Calculated properties

La<sub>3</sub>GeS<sub>2</sub> (#15); PET-OMAD-S (machine-learned potential); atomic volume: 26.5 Å³ per atom
FeSn (#191); PBEsol+SOC; DOS within ~0.2 eV of E<sub>F</sub>: 0.899 states/eV per atom; maximum local spin moment: 1.786 μ_B; largest single-atom μ<sub>orb</sub> (magnitude): 0.056 μ_B [measured: ordered moment = 1.55 μB (for Fe, 4.2 K)]
D023 MnPd<sub>3</sub>, under biaxial strain of -1% in the (100) plane; CHGNet 0.3.0 (machine-learned potential); strain-induced change in total energy: 0.619 meV/atom; mean in-plane stress (negative in compression): -0.618 GPa
CoPd<sub>2</sub>Zn (#99); BLYP; DOS within ~0.2 eV of E<sub>F</sub>: 0.785 states/eV per atom; average v<sub>F</sub>: 3.113 10⁵ m/s; spin polarisation near the Fermi level: -52.52 %; maximum local spin moment: 1.541 μ_B